Formula; Case; Method; Remark; Result
amorphous In-Zn-O with In:Zn = 1:2; "O atom (neighbours Zn at 1.94 Å (which has 4 O), Zn at 1.94 Å (3 O), In at 2.28 Å (5 O), In at 2.35 Å (6 O); 2.55 Å from the defect) at an O vacancy (charge +1; the missing O was bonded to 4 Zn; nearest metals Zn at 1.9 Å, Zn at 1.9 Å, Zn at 2.0 Å, Zn at 2.4 Å and Zn at 3.4 Å)"; HSE06 on r2SCAN geometries; "not checked against measurements; a learned potential made the glass; it may ionize in a larger cell; this form is never the stable one in HSE06"; "isotropic ¹⁷O hyperfine coupling -49.0 MHz; principal ¹⁷O hyperfine value (smallest in size) -39.9 MHz; principal ¹⁷O hyperfine value (middle in size) -40.1 MHz; principal ¹⁷O hyperfine value (largest in size) -67.0 MHz"
reaction Si2H6* → 2 SiH3* on Si-terminated hexagonal MoSi2(10-11); -; RPBE//rev-vdW-DF2; the saddle is mainly another motion than the bond's breaking; energy of the transition state relative to the gas-phase reactant 1.30 eV